compound	symmetry	case	functional	remark	result
CuNiZn₂(110) surface	Fm3̄m	NM calculation	r2SCAN meta-GGA	-	surface energy 1.48 J/m²
As₄Ca₂GeLi₂Zn(401̄) surface	C2/m	-	r2SCAN meta-GGA	-	surface energy 0.45 J/m²
HgO₃₆Pb₁₂Zr₁₁(011̄) surface	P1	-	r2SCAN meta-GGA	may be polar	surface energy 0.91 J/m²
Cd₂GaLiTe₄	I4̄	-	HSE06 hybrid DFT	-	net magnetic moment 0.00 μB per atom
MnOs₃Ti₂	P3̄m1	-	r2SCAN meta-GGA	-	largest atomic moment 3.42 μB; magnetisation 0.45 T; size of the spin polarisation at Fermi level 63 %; lead of parallel spins over the best other order 31.6 meV per magnetic atom
CsH₅S₂Se	Pmc2₁	-	HSE06 hybrid DFT	-	calculated band gap 4.07 eV
FLi₃Te	Pm3̄m	-	r2SCAN meta-GGA	-	density 3.76 g/cm³; energy above competing phases 76 meV/atom; cohesive energy 3.49 eV/atom
Cu₃LiSe₂SiTe₂	Pnma	-	r2SCAN meta-GGA	-	calculated band gap 0.76 eV
Sr2(AsO4)Cl	Cmce	-	derived from a search for surface states (r2SCAN)	-	share of the crystal's semilocal gap that the face keeps 98 %
Co₇F₁₆Sr	Fm3̄m	-	HSE06 hybrid DFT	-	formation energy -2.61 eV per atom
Ca₈Ga₁₂O₂₇(112̄3) surface	R3m	-	r2SCAN meta-GGA	perhaps lowered by a distortion	surface energy 1.22 J/m²
As₄C₁₆Zr₁₉	C2/m	-	r2SCAN meta-GGA	-	formation energy -0.99 eV per atom